First-principles data

| Formula | Case | Method | Remark | Result |
|---|---|---|---|---|
| amorphous indium gallium zinc oxide with an atomic ratio of In:Ga:Zn = 1:1:2 | O atom (bonded to 2 In, 1 Ga and 1 Zn; 3.19 Å from the defect) at an O vacancy (charge 0; the missing O was bonded to 1 In and 2 Zn; nearest metals Zn at 1.6 Å, Zn at 1.6 Å, In at 2.1 Å, Zn at 2.8 Å and In at 3.0 Å) | LAK on r²SCAN geometries | such values missed their lab check; a learned potential made the glass | ¹⁷O C_Q 2.15 MHz |
| amorphous indium gallium zinc oxide with an atomic ratio of In:Ga:Zn = 3:2:1 | O atom (bonded to 2 In and 1 Zn; 2.95 Å from the defect) at interstitial H (charge -1; as a hydroxyl; nearest metals In at 2.5 Å, In at 2.6 Å, Ga at 2.6 Å, In at 2.6 Å and In at 2.8 Å) | HSE06 on r²SCAN geometries | such values missed their lab check; a learned potential made the glass; it may ionize in a larger cell; metals trap two of the electrons, and in HSE06 such forms are almost never as stable as charge +1 | ¹⁷O C_Q 4.25 MHz |
| amorphous In-Ga-O with In:Ga = 1:1 | O atom (bonded to 2 In and 1 Ga; 3.08 Å from the defect) at interstitial H (charge -1; as a hydroxyl; nearest metals Ga at 2.3 Å, Ga at 2.5 Å, In at 2.5 Å, In at 3.2 Å and In at 3.2 Å) | r2SCAN meta-GGA | such values missed their lab check; a learned potential made the glass; metals trap two of the electrons, and in HSE06 such forms are almost never as stable as charge +1; includes a lasting rearrangement of the glass | ¹⁷O C_Q 5.75 MHz; EFG asymmetry parameter η 0.46 |
| amorphous In-Ga-O with In:Ga = 2:1 | O atom (bonded to 3 In and 1 Ga; 2.43 Å from the defect) at an O vacancy holding one H (charge -1; as H on metal; the missing O was bonded to 2 In and 1 Ga; nearest metals Ga at 1.5 Å, In at 2.0 Å, In at 2.6 Å, In at 3.2 Å and Ga at 3.2 Å) | LAK on r²SCAN geometries | such values missed their lab check; a learned potential made the glass; it may ionize in a larger cell; metals trap two of the electrons, and in HSE06 such forms are almost never as stable as charge +1 | ¹⁷O C_Q 2.27 MHz |
| amorphous In2O3 | O atom (bonded to 4 In; 3.36 Å from the defect) (the lower in coupling of 2 such) at an O vacancy with one H 2.1 Å away (charge -1; as H on metal; the missing O was bonded to 3 In; the metals nearest to the vacant site are In at 1.6 Å, In at 1.8 Å, In at 2.1 Å, In at 3.6 Å and In at 3.8 Å) | LAK on r²SCAN geometries | such values missed their lab check; a learned potential made the glass; it may ionize in a larger cell; metals trap two of the electrons, and in HSE06 such forms are almost never as stable as charge +1 | ¹⁷O C_Q -1.85 MHz |
| InGaZnO$_{4}$ in the amorphous phase | O atom (bonded to 3 In, 1 Ga and 1 Zn; 3.91 Å from the defect) at an O vacancy (charge +2; the missing O was bonded to 2 Ga and 1 Zn; nearest metals Zn at 2.1 Å, Ga at 2.4 Å, Zn at 2.9 Å, Ga at 2.9 Å and In at 3.1 Å) | LAK on r²SCAN geometries | such values missed their lab check; a learned potential made the glass | ¹⁷O C_Q 0.75 MHz |
| amorphous Ga-Zn oxide (Ga:Zn = 1:1) | O atom (bonded to 1 Ga and 2 Zn; 3.93 Å from the defect) at an O vacancy (charge +2; the missing O was bonded to 2 Ga and 1 Zn; nearest metals Ga at 2.0 Å, Ga at 2.1 Å, Zn at 2.1 Å, Ga at 2.2 Å and Ga at 3.2 Å) | HSE06 on r²SCAN geometries | such values missed their lab check; a learned potential made the glass; includes a lasting rearrangement of the glass | ¹⁷O C_Q 5.72 MHz |
| amorphous Ga-Zn-O with Ga:Zn = 1:2 | O atom (bonded to 3 Zn; 2.95 Å from the defect) at an O vacancy holding one H (charge +1; as H on metal; the missing O was bonded to 1 Ga and 3 Zn; nearest metals Zn at 1.7 Å, Zn at 2.3 Å, Zn at 2.5 Å, Zn at 2.6 Å and Ga at 3.3 Å) | HSE06 on r²SCAN geometries | such values missed their lab check; a learned potential made the glass; includes a lasting rearrangement of the glass | ¹⁷O C_Q 5.58 MHz |
| amorphous Ga-Zn-O with Ga:Zn = 2:1 | O atom (bonded to 2 Ga and 1 Zn; 3.03 Å from the defect) at interstitial H (charge +1; as a hydroxyl; nearest metals Ga at 2.2 Å, Ga at 2.4 Å, Ga at 2.6 Å, Ga at 3.1 Å and Zn at 3.3 Å) | LAK on r²SCAN geometries | such values missed their lab check; a learned potential made the glass | ¹⁷O C_Q 4.48 MHz |
| amorphous In-Zn-O with In:Zn = 1:5 | O atom (bonded to 4 Zn; 3.36 Å from the defect) at an O vacancy with one H 2.2 Å away (charge -1; as H on metal; the missing O was bonded to 4 Zn; the metals nearest to the vacant site are Zn at 1.6 Å, Zn at 1.6 Å, Zn at 1.9 Å, Zn at 2.3 Å and Zn at 3.4 Å) | LAK on r²SCAN geometries | such values missed their lab check; a learned potential made the glass; it may ionize in a larger cell; metals trap two of the electrons, and in HSE06 such forms are almost never as stable as charge +1 | ¹⁷O C_Q -1.59 MHz |
| amorphous In-Ga-O with In:Ga = 1:2 | O atom (neighbours Ga at 1.78 Å (which has 3 O), Ga at 1.88 Å (5 O), Ga at 2.01 Å (5 O); 2.45 Å from the defect) at an O vacancy holding one H (charge +1; as H on metal; the missing O was bonded to 2 Ga; nearest metals Ga at 1.8 Å, Ga at 2.0 Å, Ga at 2.7 Å, In at 3.3 Å and In at 3.6 Å) | HSE06 on r²SCAN geometries | such values missed their lab check; a learned potential made the glass | ¹⁷O C_Q 4.36 MHz; EFG asymmetry parameter η 0.62 |
| amorphous In-Zn oxide (In:Zn = 2:1) | O atom (bonded to 2 In and 1 Zn; to 3 In and 1 Zn without the defect; 1.68 Å from the defect) at interstitial H (charge -1; as a hydroxyl; nearest metals In at 2.4 Å, In at 2.7 Å, In at 2.7 Å, In at 2.8 Å and Zn at 2.8 Å) | r2SCAN meta-GGA | such values missed their lab check; a learned potential made the glass; the structure isn't a minimum in HSE06; it may ionize in a larger cell; metals trap two of the electrons, and in HSE06 such forms are almost never as stable as charge +1 | ¹⁷O C_Q -2.59 MHz; EFG asymmetry parameter η 0.75 |